Computed values

When hexagonal tungsten carbide (on the lattice of WN) is calculated with r²SCAN, the average DOS within approximately ±0.2 eV of the Fermi level is 0.140 states/eV per atom.

We ran PBE+D3(BJ) on Cd4Te3Se [P-43m, No. 215] (+1.5% biaxial strain in the (111) plane) and found that its cell volume per atom is 34.1 Å³/atom.